Task: estimate the PBE0-D3(BJ)//ωB97X-D3(BJ) result for the gas-phase dissociation MeNH2 → NHMe + H (parent molecule: methylamine) (remark: not checked against measurements).
Answer: bond dissociation energy at 0 K 4.05 eV

Task: estimate the G0W0 from r2SCAN + r2SCAN relaxation energies result for Mo on Hf's site in HfO2 (Pca21) (remark: less sure for a partly filled d or f shell; a charge may not be stable; the host's gap may be too narrow; not converged with the cell's size; not checked against measurements).
Answer: transition level above valence band (-3/-4) 5.59 eV

Q: What does HISS + transition-state theory with a kT/h prefactor give for an O vacancy near the interface of HfO2/SiO2 on Si(001) (4.5 Å into the amorphous HfO2 from interface 2, the first interface of SiO2 with HfO2, total charge +1, reaction: H in the O vacancy → the vacancy + H on a nearby anion) (remark: one path at one site in one model; not checked against measurements)?
A: The log10 of the zero-point-corrected forward rate per second (at 125 °C) is -13.6, the log10 of the zero-point-corrected forward rate per second (at 400 °C) is -2.6, the log10 of the zero-point-corrected reverse rate per second (at 125 °C) is 6.0 and the log10 of the zero-point-corrected reverse rate per second (at 400 °C) is 9.1.

Q: What does RPBE-D3//r2SCAN+rVV10 give for HNMe2 adsorbed on 4H-SiC(0001), with one H on each top Si atom (coverage 1.02 per nm², intact) (remark: not checked against measurements)?
A: The adsorption energy (negative if bound) is -0.24 eV.

Q: What does RPBE//r2SCAN+rVV10 give for an inhibitor layer of imidazole (bound by imidazole → C3H3N2* + ½ H2) on TiN (100), bare (1.78 nm² periodic slab model) (remark: r2SCAN+rVV10 missed its lab check on layers' densities and losses)?
A: The reaction energy per added molecule (from 3.9 to 4.5 per nm²) is 0.57 eV.

Task: estimate the DFT-r2SCAN result for indium interstitial in amorphous Si2N2O (E_F = (E_VBM + E_CBM)/2) (remark: not checked against measurements; a learned potential made the glass).
Answer: most stable charge state 1 e

Task: estimate the r2SCAN+rVV10 result for HF adsorbed on bare monoclinic ZrO2(-111) (coverage 0.75 per nm², intact) (remark: at best metastable, as a reacted form is lower in r2SCAN+rVV10).
Answer: deformation energy of the surface 0.25 eV, deformation energy of the adsorbate 0.12 eV, interaction energy of the deformed adsorbate and surface -0.80 eV, nonlocal dispersion term of the adsorption energy -0.10 eV, zero-point energy change on adsorption 0.07 eV and highest harmonic wavenumber of the adsorbate 2722 cm-1

Task: estimate the r2SCAN+rVV10//rev-vdW-DF2 result for the elementary step ScBr3* + AlH2* → AlH2Br* + ScBr2* on Al/Sc-terminated Al3Sc(111) (remark: this method puts whole depositions too far uphill).
Answer: reaction energy (each species adsorbed separately) 1.07 eV

Q: What does harmonic transition-state theory on rev-vdW-DF2 give for the reaction SiI2OCH(CH3)2* → CH3CH(CH3)O* + SiI2* on Si-terminated C54-TiSi2(111) (remark: this method missed its lab check on barriers)?
A: The log10 of the forward rate constant in s⁻¹ (200 °C) is 7.1, the log10 of the forward rate constant in s⁻¹ (300 °C) is 8.2, the log10 of the forward rate constant in s⁻¹ (400 °C) is 8.9 and the log10 of the backward rate constant in s⁻¹ (300 °C, per site at unit coverages) is 10.0.

Task: estimate the DD-RSH-CAM result for a Cl-for-N substitution in ordered Sc0.125Al0.875N (Cm) (ordered alloy, Wyckoff position 2a, coordinated by 4 Al at an average distance of 1.94 Å).
Answer: highest stable charge 2 e and lowest stable charge -1 e

Q: What does DD-r2SCAN give for a Pd-for-Al substitution in alpha-Al2O3 (spin-polarized, total moment 1 μB at charge state -2 and 0 μB at charge state -3) (remark: such values missed their lab check)?
A: The emission width at 0 K (hole capture at charge -3) is 0.57 eV.

Q: What does DFT-r2SCAN give for LaIr2Si2 (I4/mmm) (r2SCAN structure)?
A: The mean Fermi velocity is 6.50 ×10⁵ m/s.